evGW0@r2SCAN predicts that tetragonal SiS2 (+0.8% equibiaxial strain in (001)) has a calculated Eg (direct) of 4.974 eV. r2SCAN gives AgBO2 (I-42d) a calculated Eg (direct) of 2.051 eV. DD-r2SCANH predicts that brownmillerite Ca2Al2O5 has a calculated Eg (direct) of 6.958 eV. PBEsol+SOC gives PbSnSeTe (R3m) (remark: doubtful: the gap is so narrow that the bands may be crossed or inverted) a calculated Eg (direct) of 0.054 eV. LDA gives rutile GeO2 (P4_2/mnm) a calculated Eg (direct) of 1.910 eV. Experimentally, it has an optical gap of 5.35 eV (rutile, direct-allowed transition). HSE06 predicts that AgAl3As2Se2 (P-4m2) has a calculated Eg (direct) of 2.088 eV. PBEsol gives MgCdO2 (R3m) (at 8 GPa) a calculated Eg (direct) of 0.732 eV. HSE06 predicts that Ag2CaSnS4 (I-42m) has a calculated Eg (direct) of 2.168 eV.